First-principles data

Calculations on Si substituting for Cu at the (112)[1-10] symmetric tilt grain boundary in θ-CuAl2 (substituting on the most open Cu site, one solute atom per 0.83 nm²) with DFT (r2SCAN) (remark: not checked against measurements) yield a segregation energy from substitutional solution in the CuAl2 bulk (negative when the solute is bound) of 0.27 eV.